First-principles data

| Formula | Symmetry | Case | Theory | Remark | Result |
|---|---|---|---|---|---|
| ordered Ga0.8Al0.2As | No. 44 | - | DFT-PBEsol | - | lattice constant a 4.026 Å; lattice constant b 20.11 Å; lattice constant c 5.685 Å; density 4.909 g/cm³; mean distance to the nearest neighbour 2.461 Å; shortest distance between two atoms 2.458 Å |
| SrPbTi2O6 | No. 25 | neutral Ti-site vacancy, 30-atom host supercell | SCAN | - | net spin moment of the cell 2 μB; largest spin moment on one atom 0.504 μB |
| (110)-oriented Heusler MnRh2Sn surface | No. 225 | t_film = 8.8 Å | DFT-r2SCAN | doubtful: it includes the strain energy of another functional's geometry | surface energy 1.5 J/m² |
| SnGeSi2O8 | No. 71 | - | rigid-ion Morse (force field) | - | volume 9 Å³ per atom |
| InGaSeTe | No. 187 | Bi on the Se site, doped with 12.5% bismuth | PBE+D3(BJ) | doubtful: the moment doesn't fit the electron count, so bands are partly filled on this k-mesh | calculated widest gap near the Fermi level 0.291 eV; calculated gap between filled and empty levels 0.000 eV |
| ordered MoS0.75Se1.25 | No. 156 | - | HSEsol | - | calculated widest gap near the Fermi level 0.644 eV; calculated gap between filled and empty levels 0.644 eV |
| PtZnO2 | No. 129 | 2D sheet, 3-layer slab | DFT (LDA) | doubtful: the result may have an error that comes from the set-up or the analysis | mean electron effective mass 0.16 electron masses |
| Ta3Ga2 | - | thin film exposing the (100) face, ca. 10 Å thick, outermost gallium exchanged for boron | DFT-PBE | - | work function 3.8 eV |
| Cd3S2Se | Cm | neutral Se vacancy (site 2 of 2), 36-atom cell, from the pure elements | WC | doubtful: it includes the strain energy of another functional's geometry | formation energy 2.4 eV |
| ordered In0.5Ga0.5P | No. 8 | neutral P self-interstitial, 36-atom host supercell | DFT-HSE06 | doubtful | net spin moment of the cell 1 μB |
| ordered Hf0.5Zr0.5C | No. 166 | B on the C site, 1 in every 14 substituted | AM05 | - | density of states within about 0.4 eV of the Fermi level 0.165 states/eV per atom |
| CuAu-ordered InGaSb2 | P-4m2 | - | DFT-PBE | - | highest zone-centre vibration of the computed cell 192.6 cm⁻¹; energy of mixing from InSb and GaSb in the F-43m structure 15.27 meV/atom |
| Cs4SnPb3Br12 | No. 229 | - | DFT (LDA) | doubtful: it includes the strain energy of another functional's geometry | energy of mixing from CsPbBr3 and CsSnBr3 in the Pm-3m structure 0.710 meV/atom |
| MoRu2Ir2Al4 | No. 156 | - | DFT-r2SCAN | - | lattice constant a 4.085 Å; lattice constant c 10.49 Å |
| hcp Y | P63/mmc | (10-10) surface, 15.6 Å film | DFT-PBE | - | density of states within about 0.2 eV of the Fermi level 1.906 states/eV per atom |
| SnZnSe2 | No. 160 | neutral Sn-site vacancy, 28-atom host supercell | PBE+D3(BJ) | - | calculated widest gap near the Fermi level 0.768 eV; calculated gap between filled and empty levels 0.000 eV |
| TaNbN2 | P31m | neutral Nb vacancy (6-fold site), 36-atom cell, from the pure elements | DFT (LDA) | doubtful: it includes the strain energy of another functional's geometry | formation energy 4.8 eV |
| CsBC7 | Amm2 | neutral Cs vacancy, 36-atom cell, from the pure elements | DFT-PBEsol | - | formation energy 1.9 eV |
| PtPdSe2Te2 | - | 2D sheet | DFT-PBEsol | - | calculated band gap 1.3 eV |
| (110)-oriented half-Heusler NiMnSb surface | No. 216 | t_film = 4.2 Å | DFT-PBE | - | net magnetic moment 1.3 μB per atom |
| ordered Sn0.25Ge0.75O | No. 107 | - | rVV10 | - | density 5.192 g/cm³; mean distance to the nearest neighbour 2.119 Å; lattice constant a 5.245 Å; lattice constant c 9.312 Å; mean distance from Sn to its 4 nearest neighbours 2.261 Å; mean distance from Ge to its 4 nearest neighbours 2.109 Å |
| PbSnSe3 | - | 2D sheet | DFT (LDA) | - | calculated band gap 0.0 eV |
| PtTe2 | - | thin film exposing the (10-10) face, approximately 14 Å thick | DFT-PBE | - | lattice constant a 4.082 Å; lattice constant b 5.334 Å; mean distance to the nearest neighbour 2.682 Å; height between the outermost atoms 12.71 Å |
| PtSe2 | - | neutral Pt antisite on the Se site in a sheet, 36-atom supercell, Pt-rich conditions | optB88-vdW | doubtful: it includes the strain energy of another functional's geometry | formation energy 1.6 eV |
| Li2Na5AgO4 | No. 12 | - | MACE-MPA-0 (machine-learned potential) | - | volume 15 Å³ per atom |
| Hg4TeSO8 | No. 3 | - | r2SCAN+D3(BJ) | - | mean distance from S to its 4 nearest neighbours 1.484 Å; mean distance from Te to its 4 nearest neighbours 1.829 Å |
| CoNi3GeSi3 | No. 6 | - | DFT-PBEsol | - | mean distance from Ni to its 10 nearest neighbours 2.492 Å; mean distance from Co to its 10 nearest neighbours 2.462 Å |
| (010)-oriented ordered Sc0.75Al0.25N surface | No. 12 | t_film = 6.2 Å | optB88-vdW | - | ionization potential 3.5 eV |
| (0001)-oriented α-Mg surface | - | t_film = 7.7 Å | DFT (LDA) | doubtful: the k-mesh, or the interpolation on it, may be too coarse | density of states within about 0.2 eV of the Fermi level 0.431 states/eV per atom |
| (110)-oriented thortveitite-type Lu2Si2O7 surface | - | t_film = 10.6 Å | MACE-MPA-0+D3(BJ) (machine-learned potential) | - | surface energy 1.3 J/m² |
| ordered Sb2S1.5Te1.5 | - | neutral Sb antisite on the S site (6-fold site) in a sheet, 20-atom simulation cell, with respect to the elemental phases | PBE+D3(BJ) | doubtful: it includes the strain energy of another functional's geometry | formation energy 1.5 eV |
| Mg2AsBr | No. 187 | - | AM05 | - | volume 26 Å³ per atom |